Simulation summary

| crystal | case | functional | remark | result |
|---|---|---|---|---|
| gaseous OsO2Cl | name: chlorodioxoosmium | binary-encounter-Bethe (BEB) theory on G0W0 levels//ωB97X-D3(BJ) | not checked against measurements | peak electron-impact TICS 11.0 Å²; electron energy at the ionization cross section maximum 84 eV |
| gaseous AlCl2(PH3) | name: dichloro(phosphine)aluminium | binary-encounter-Bethe (BEB) theory on G0W0 levels//ωB97X-D3(BJ) | this method missed its lab check | peak electron-impact TICS 15.4 Å² |
| gaseous GaCl3(CO) | name: carbonyltrichlorogallium | binary-encounter-Bethe (BEB) theory on Hartree-Fock orbitals with an ωB97M-V threshold | this method missed its lab check | peak electron-impact TICS 13.7 Å² |
| gaseous SiCl2(NH2) | name: amidodichlorosilicon | binary-encounter-Bethe (BEB) theory on G0W0 levels//ωB97X-D3(BJ) | this method missed its lab check | peak electron-impact TICS 12.7 Å² |
| gaseous FeCpCl(CO) | name: carbonylchloro(cyclopentadienyl)iron | binary-encounter-Bethe (BEB) theory on G0W0 levels//ωB97X-D3(BJ) | not checked against measurements; a ground state's spin is unsure | peak electron-impact TICS 21.4 Å²; electron energy at the ionization cross section maximum 83 eV |
| gaseous IrF(NH2) | name: amidofluoroiridium | binary-encounter-Bethe (BEB) theory on G0W0 levels//ωB97X-D3(BJ) | not checked against measurements; a ground state's spin is unsure | peak electron-impact TICS 10.7 Å²; electron energy at the ionization cross section maximum 80 eV |
| gaseous SnH2Me | name: dihydrido(methyl)tin | binary-encounter-Bethe (BEB) theory on Hartree-Fock orbitals with an ωB97M-V threshold | this method missed its lab check | peak electron-impact TICS 8.20 Å² |
| gaseous BiMe2 | name: dimethylbismuth | binary-encounter-Bethe (BEB) theory on G0W0 levels//ωB97X-D3(BJ) | this method missed its lab check | peak electron-impact TICS 12.2 Å² |